Calculated properties

formula & symmetry & system & theory & remark & result & lab value \\
\hline
GaS & - & sheet & PBEsol & doubtful & hole effective mass (harmonic mean over directions) 3.188 m_e & - \\
spinel GeNi₂O₄ & - & - & PBEsol & - & hole effective mass (harmonic mean over directions) 1.622 m_e; largest local magnetic moment (spin contribution) 1.538 μ_B & ordered moment = 2.2 μB (cubic, for Ni, 4.2 K) \\
MoSe₂Te₂W & P-6m2 & - & PBE & doubtful & hole effective mass (harmonic mean over directions) 0.939 m_e & - \\
Ba₃S₆Sc₂ & I4/mmm & - & PBEsol & - & hole effective mass (harmonic mean over directions) 0.596 m_e & - \\
SnSi4C5 & R3m & +3.6% biaxial strain in the (11-20) plane, other dimensions held & GFN1-xTB (tight binding) & - & hole effective mass (harmonic mean over directions) 1.114 m_e; strain energy 42.59 meV/atom; average of the two in-plane principal stresses (tension taken as positive) 15.03 GPa & - \\
Mg3CdO4 & Cm & at 6 GPa & LDA & - & hole effective mass (harmonic mean over directions) 2.149 m_e & - \\
Al₃Ga₅S₂Se₆ & P3m1 & +1% biaxial strain in the (0001) plane & PBE+D3(BJ) & - & hole effective mass (harmonic mean over directions) 0.332 m_e; strain energy 1.478 meV/atom; average of the two in-plane principal stresses (tension taken as positive) 1.120 GPa & - \\
SSeSn₂ & P2₁/m & - & LDA (VWN) & doubtful & hole effective mass (harmonic mean over directions) 0.414 m_e & - \\